Task: estimate the PET-MAD-S 1.6 (machine-learned potential) result for ordered Ge₀.₆₂₅Si₀.₃₇₅ (P3m1, No. 156) (+1% (0001) biaxial strain) (remark: without LO-TO splitting).
Answer: maximum zone-center phonon frequency (no LO-TO splitting) 399 cm⁻¹

Task: estimate the PET-MAD-S 1.6 (machine-learned potential) result for CsPbBr2I (Amm2) (remark: without LO-TO splitting).
Answer: maximum zone-center phonon frequency (no LO-TO splitting) 92 cm⁻¹